Compound & Space group & Method & Remark & Magnetic moment [Bohr magnetons per atom] \\
\hline
monoclinic Al2Mg3Ni2O8 & #12 & PBEsol & - & 0.0 \\
monoclinic Cu2GeS3 & Cc & r²SCANh & - & 0.0 \\
tetragonal Cu2ReTi2 & #139 & r2SCAN & - & 0.0 \\
orthorhombic FMn3O4 & #63 & r²SCAN+U & - & 0.0 \\
KTiCuAs2 & I-4m2 & r²SCAN+rVV10 & - & 0.0 \\
Li2Cu2HfS4 & P222 & PBE & - & 0.0 \\
monoclinic Cr3KO6 & #12 & r²SCAN+U & - & 0.7 \\
hexagonal HgIn3Pt2Y3 & #189 & r2SCAN & - & 0.0 \\
hexagonal Br6Cs2GeNi & #187 & r2SCAN & - & 0.0 \\
orthorhombic CrF6MgRb2 & #36 & r²SCAN+U & the magnetic order is undecided & 0.4 \\
orthorhombic CaNO2Ta & #33 & r²SCAN+rVV10 & - & 0.0 \\
tetragonal LaNi2Sb2 & #129 & r²SCAN+rVV10 & - & 0.0 \\
tetragonal B2CoW2 & #127 & r2SCAN & - & 0.0 \\
hexagonal Be4NbSY2 & #187 & r2SCAN & - & 0.0 \\
SrP2N4 & Ama2 & r2SCAN & - & 0.0 \\
triclinic Fe3Lu4O12 & #1 & r²SCAN+U & the magnetic order is undecided & 0.1 \\